DFT results

Zr segregated at the Σ7 (321)[-111] symmetric tilt grain boundary in fcc Rh, solute swapped for a Rh atom 1.9 Å from the plane of the boundary, one per 0.81 nm² of boundary area | r2SCAN meta-GGA (remark: this method missed its lab check) | segregation energy ΔE_seg from a bulk Rh substitutional site (negative if bound) -0.41 eV
Ru at the coincidence interface of Rh(111) with bcc Ta(110), solute on the most compressed Rh site, 1 solute per 0.75 nm², 6:5 surface-cell match, 19.5° rotation, Ta strained -0.4% and -2.4% | r2SCAN meta-GGA (remark: not checked against measurements; an idealized interface, with no sites tried inside the Ta) | segregation energy ΔE_seg from a bulk Rh substitutional site (negative if bound) 0.06 eV